Computed values

We ran BEEF-vdW on the tantalum niobium molybdenum sulfide Ta2NbMo2S10 (space group No. 8) (remark: doubtful: it includes the strain energy of another functional's geometry) and found that its heat of formation is -1.00 eV per atom.